{"compound": "zinc indium gallium oxide ZnInGaO4", "space_group": "R3m, rhombohedral", "system": "beryllium on the gallium site, ordered approximant, net defect charge -1 e", "method": "r²SCAN + T-matrix", "remark": "not checked against measurements; the defect's scattering is probably a little low; a charged defect's resonance can depend on the cell's size; the real, disordered material conducts heat much less well", "lowest resonant phonon-scattering frequency (sharp or broad, from the scattering phase shifts) [THz]": 3.9}
{"compound": "monoclinic ZrO2", "space_group": "P21/c, monoclinic", "system": "nickel interstitial defect, net charge +2 e", "method": "r²SCAN + T-matrix", "remark": "not checked against measurements; the defect's scattering is probably a little low; a charged defect's resonance can depend on the cell's size; the host's anharmonic force constants fit less well than usual", "lowest resonant phonon-scattering frequency (sharp or broad, from the scattering phase shifts) [THz]": 4.4}
{"compound": "zinc blende Ge0.5Si0.5", "system": "copper on the germanium site, ordered approximant, net defect charge -1 e", "method": "HSE06 (partly with r²SCAN force constants) + T-matrix", "remark": "not checked against measurements; rough, as its electronic state depends on the k-points; the real, disordered material conducts heat much less well; the force constants are rough", "lowest resonant phonon-scattering frequency (sharp or broad, from the scattering phase shifts) [THz]": 1.8}
{"compound": "α-Al2O3", "space_group": "R-3c, rhombohedral", "system": "silicon interstitial defect, net charge +4 e", "method": "r²SCAN + T-matrix", "remark": "not checked against measurements; the defect's scattering is probably a little low; a charged defect's resonance can depend on the cell's size", "lowest resonant phonon-scattering frequency (sharp or broad, from the scattering phase shifts) [THz]": 6.2}
{"compound": "4H-SiC", "system": "sulfur on the carbon site, 4H, hexagonal carbon site, neutral charge state", "method": "r²SCAN + T-matrix", "remark": "not checked against measurements", "lowest resonant phonon-scattering frequency (sharp or broad, from the scattering phase shifts) [THz]": 7.8}
{"compound": "zinc blende InP", "system": "platinum interstitial defect, charge-neutral", "method": "HSE06 (partly with r²SCAN force constants) + T-matrix", "remark": "not checked against measurements; from a small supercell, whose images affect the defect strongly; rough, as an atom is too loosely held to be harmonic", "lowest resonant phonon-scattering frequency (sharp or broad, from the scattering phase shifts) [THz]": 0.67}
{"compound": "zinc-blende BP", "space_group": "F-43m", "system": "O on P's site, charge +1", "method": "r²SCAN + T-matrix", "remark": "not checked against measurements", "lowest resonant phonon-scattering frequency (sharp or broad, from the scattering phase shifts) [THz]": 11}
{"compound": "zinc blende InAs", "system": "As vacancy, net charge +1 e", "method": "r²SCAN + T-matrix", "remark": "not checked against measurements; the defect's scattering is probably a little low; a charged defect's resonance can depend on the cell's size; the host's gap nearly or wholly closes in this functional; a lower structure may have been missed; this charge state may not be the stable one", "lowest resonant phonon-scattering frequency (sharp or broad, from the scattering phase shifts) [THz]": 1.1}
{"compound": "wurtzite ZnO", "system": "rhodium on the zinc site, uncharged, 3 unpaired e⁻", "method": "PBEsol (partly with r²SCAN force constants) + T-matrix", "remark": "not checked against measurements; leaves out scattering by the defect's spin or reorientation", "lowest resonant phonon-scattering frequency (sharp or broad, from the scattering phase shifts) [THz]": 1.3}
{"compound": "wurtzite AlN", "space_group": "P63mc", "system": "Hf on Al's site, charge +1", "method": "r²SCAN + T-matrix", "remark": "not checked against measurements; the defect's scattering is probably a little low; a charged defect's resonance can depend on the cell's size", "lowest resonant phonon-scattering frequency (sharp or broad, from the scattering phase shifts) [THz]": 3.1}
{"compound": "C", "space_group": "Fd-3m, cubic", "system": "copper substitutional, charge state -1, 2 unpaired electrons", "method": "PBEsol (partly with r²SCAN force constants) + T-matrix", "remark": "not checked against measurements; leaves out scattering by the defect's spin or reorientation; rough, as its spin state depends on the k-points", "lowest resonant phonon-scattering frequency (sharp or broad, from the scattering phase shifts) [THz]": 5.9}
{"compound": "β-Si3N4", "system": "gallium on the silicon site, net charge -1 e", "method": "PBEsol (partly with r²SCAN force constants) + T-matrix", "remark": "not checked against measurements; the defect's scattering is probably a little low; a charged defect's resonance can depend on the cell's size; this method makes the pure crystal's conductivity far too high", "lowest resonant phonon-scattering frequency (sharp or broad, from the scattering phase shifts) [THz]": 5.0}
{"compound": "β-Ga2O3", "space_group": "C2/m", "system": "Ni on Ga's site, octahedral Ga site, charge -1, 2 unpaired electrons", "method": "HSE06 (partly with r²SCAN force constants) + T-matrix", "remark": "not checked against measurements; the defect's scattering is probably a little low; a charged defect's resonance can depend on the cell's size; leaves out scattering by the defect's spin or reorientation", "lowest resonant phonon-scattering frequency (sharp or broad, from the scattering phase shifts) [THz]": 5.1}
{"compound": "zinc blende GaAs", "system": "hydrogen interstitial defect, net charge -1 e", "method": "HSE06 (partly with r²SCAN force constants) + T-matrix", "remark": "not checked against measurements; the defect's scattering is probably a little low; a charged defect's resonance can depend on the cell's size; from a small supercell, whose images affect the defect strongly", "lowest resonant phonon-scattering frequency (sharp or broad, from the scattering phase shifts) [THz]": 1.8}
{"compound": "diamond-cubic Ge", "space_group": "Fd-3m, cubic", "system": "hafnium substitutional, charge state 0, optimized geometry with off-center Hf, similar to an interstitial-vacancy complex", "method": "r²SCAN + T-matrix", "remark": "not checked against measurements; rough, as its electronic state depends on the k-points", "lowest resonant phonon-scattering frequency (sharp or broad, from the scattering phase shifts) [THz]": 1.2}